Computed values

hcp zinc metal | PET-OMat-S (machine-learned potential) (remark: doubtful: it relaxed to a cell whose proportions differ from the given one's by over 8%) | softest optical mode frequency at q = 0 (negative if unstable) 64.84 cm^-1
Li2SrSnS4 [I-42m], +1.2% uniaxial strain along [100] | PBEsol | softest optical mode frequency at q = 0 (negative if unstable) 94.44 cm^-1 | mean electronic dielectric constant ε$_{∞}$ 5.367 | n$_{avg}$ (long-wavelength limit, mean over directions) 2.317
ordered Ga$_{0.5}$Al$_{0.5}$Sb [No. 26], +3.6% shear strain between [100] and [010] | MACE-MPA-0 (machine-learned potential) | softest optical mode frequency at q = 0 (negative if unstable) 44.31 cm^-1
CsZr$_{2}$P$_{2}$ [No. 139] | PET-OMat-S (machine-learned potential) | softest optical mode frequency at q = 0 (negative if unstable) 35.54 cm^-1
InAlO3 [P63/mmc], on the lattice of InGaO3 | PBEsol | softest optical mode frequency at q = 0 (negative if unstable) 87.63 cm^-1
titanium(IV) oxide [No. 137], on the lattice of HfO2 | PBE | softest optical mode frequency at q = 0 (negative if unstable) -135.5 cm^-1 | mean electronic dielectric constant ε$_{∞}$ 8.741 | n$_{avg}$ (long-wavelength limit, mean over directions) 2.957 | optical birefringence (extraordinary minus ordinary) -0.613 [experimental value: unstrained TiO2 (phase not stated): refractive index 2.71 (polymorph); unstrained TiO2 (rutile, P42/mnm): electronic permittivity 7.37 (weighted mean over directions), size of the birefringence 0.287 (visible)]
W$_{3}$Ti$_{2}$ [No. 12] | PET-MAD-S 1.6 (machine-learned potential) | softest optical mode frequency at q = 0 (negative if unstable) 106.8 cm^-1
GeSi$_{5}$ [No. 156], +2.25% biaxial strain in the (0001) plane, other dimensions held | GFN1-xTB (tight binding) | softest optical mode frequency at q = 0 (negative if unstable) 74.87 cm^-1